In3Al3As2Sb4 [P3m1], at the lattice parameters of In3Al3P2Sb4 by r²SCAN → lowest zone-center optical phonon frequency (negative if imaginary) 25.68 cm⁻¹
AlAsO4 [I-4], (001) in-plane biaxial strain of +3%, no out-of-plane cell relaxation by MS-PBEl → theoretical minimum direct band gap 4.687 eV
Mg4Rh4PbSi3 [I4mm] by PBEsol (remark: without LO-TO splitting) → maximum zone-center phonon frequency (no LO-TO splitting) 362 cm⁻¹
HfZr2ScGa4Sb4 [Imm2] by r²SCAN → near-Fermi-level density of states (DOS, window half-width ≈ 0.4 eV) 0.547 states/eV per atom, Γ-point frequency of the computational cell's topmost phonon branch 257.9 cm⁻¹, HfSc3Ga4Sb4–HfZr3Ga4Sb4 mixing energy (I4mm endmembers as reference) 11.17 meV per atom
VWS4 [Amm2] by HSE06+D3(BJ) (remark: doubtful) → average volume per atom 16.4 A^3/atom
Ti2W2C3 [C2/m] by HISS → near-Fermi-level density of states (DOS, window half-width ≈ 0.2 eV) 0.247 states/eV per atom
Ca4N2HCl [R-3m] by HSE06 → enthalpy of formation -1.20 eV per atom
rocksalt MgSe, shear strain of +1.8% between the [110] and [001] directions by HSE06 → theoretical minimum direct band gap 3.508 eV, E(ε) − E(0) 0.951 meV per atom, shear stress σ_s 0.842 GPa; vs lab value: unstrained MgSe (zincblende, F-43m): band gap 4.0 eV
NbPdGa [Fmm2] by r²SCAN → average volume per atom 15.5 A^3/atom
Ir2ZnGa [P4/mmm] by HSE06 → lowest zone-center optical phonon frequency (negative if imaginary) 103.3 cm⁻¹
monoclinic NiP2 [C2/c], biaxial ε_∥ = +3%, (010) plane by PET-OMat-S (machine-learned potential) → lowest zone-center optical phonon frequency (negative if imaginary) 119.8 cm⁻¹
Ca5MgS6 [C2/m] by HSE06+BSE → n at 589 nm including e–h interaction 2.393
Si3C [P31m] by GFN1-xTB (tight binding) → average volume per atom 16.0 A^3/atom
Na2IrNi [R3m] by LDA → near-Fermi-level density of states (DOS, window half-width ≈ 0.2 eV) 0.987 states/eV per atom, ⟨v_F⟩ 1.752 10⁵ m/s, spin polarization P close to the Fermi level -55.42 %, largest atomic spin magnetic moment 0.521 μ_B
MgFePt2 [P4/mmm], +1% biaxial strain in the (001) plane by r²SCAN → theoretical band gap 0.00 eV
ordered W0.8Mo0.2N [P-6m2] by MACE-MPA-0 (machine-learned potential) → lowest zone-center optical phonon frequency (negative if imaginary) 72.56 cm⁻¹